Cu4HfTe4 (I-42m) was studied in r2SCAN, where its ε_∞ (r2SCAN) equals 9.80.

Within r2SCAN, MgCdGe2AsP3 (P1) is found to have an ε_∞ (r2SCAN) of 9.93.

Within r2SCAN, LuCdAsSe (Pnma) is found to have an ε_∞ (r2SCAN) of 9.74.

spinel MgGa2O4 (Fd-3m) was studied in r2SCAN, where its ε_∞ (r2SCAN) equals 3.43.